DFT results

Compound & System & Method & Remark & Result \\
\hline
AlMeCl2 adsorbed on bare Si(100), with buckled dimers (p(2×2)) & undissociated, 0.85 molecules/nm² & HSE06-D3//r2SCAN+rVV10 & the same calculation in r2SCAN+rVV10 missed its lab check; counts from the monomer, though the vapour can be largely dimers; at best metastable, as a reacted form is lower in r2SCAN+rVV10 & adsorption energy (negative if bound) -2.31 eV \\
the gas-phase dissociative ionization e⁻ + SnOCl → SnCl⁺ + O + 2 e⁻ & - & B2GP-PLYP-D3(BJ)//ωB97X-D3(BJ) & not checked against measurements & thermochemical threshold energy at 0 K 10.42 eV \\
bare molybdenum(110) & reaction C6H17N2Si* + H2O → SiMe2(NMe2)2 + OH* at a full inhibitor layer of bis(dimethylamino)dimethylsilane (bound by SiMe2(NMe2)2 → SiC6H17N2* + ½ H2; 2.0 per nm²), 1.54 nm² supercell, gas pressure 10 Pa & transition-state theory on optB88-vdW//r2SCAN+rVV10 & r2SCAN+rVV10 missed its lab check on layers' densities and losses; includes a rearrangement of the surface; other bonds change too; the loss may only thin the layer & log10 of the net rate per site in s⁻¹, ignoring competing reactions (150 °C) -2.5; log10 of the net rate per site in s⁻¹, ignoring competing reactions (250 °C) -1.9; log10 of the net rate per site in s⁻¹, ignoring competing reactions (350 °C) -1.5; log10 of the net rate per site in s⁻¹, ignoring competing reactions (450 °C) -1.2 \\
SiMe2(NMe2)2 adsorbed on β-Si3N4(0001) with 6.0 NH2 and 6.0 NH per nm² & undissociated, 0.67 molecules/nm² & r2SCAN+rVV10 & - & deformation energy of the surface 0.01 eV; deformation energy of the adsorbate 0.04 eV; interaction energy of the deformed adsorbate and surface -0.66 eV; nonlocal dispersion term of the adsorption energy -0.40 eV \\
gas-phase EI fragmentation pathway GaH$_2$I + e⁻ → GaHI + H⁺ + 2e⁻ & - & B2GP-PLYP-D3(BJ)//ωB97X-D3(BJ) & not checked against measurements & thermochemical threshold energy at 0 K 16.75 eV \\
S substituting for Si at the coincidence interface of tetragonal MoSi2(110) with N-terminated WC-type TaN(0001) & one solute atom per 0.71 nm², matched at 4:9 surface cells, rotated by 0.1°, TaN strained by 2.8% and 2.5% & RPBE & the same calculation in r2SCAN missed its lab check; an idealized interface, with no sites tried inside the TaN; the fracture surfaces are metastable & Rice-Wang change in the work of separation per solute atom (negative if embrittling) (solute on the MoSi2 fracture surface) -2.87 eV \\
bare (0001) surface of α-Al$_2$O$_3$ & top Al atom (originally bonded to 3 O) carrying 1 CH3COO (the surface has 1 H on its O atoms), A = 1.37 nm² per surface cell & r2SCAN+rVV10 & - & Bader charge of the Al atom 2.59 e; total Bader charge of the ligands -0.83 e; outward displacement of the Al atom 0.44 Å; length of the Al atom's shortest bond to the surface 1.73 Å; number of the Al atom's remaining bonds to the surface 3 \\
amorphous InGaZnO4 of low density (5.24 g/cm³) & O atom (bonded to 2 Ga and 1 Zn at 1.83 to 1.95 Å), defect-free, quenched sample 4 & r2SCAN with semicore states & such values missed their lab check; a learned potential made the glass & quadrupole coupling C_Q of ¹⁷O 5.38 MHz \\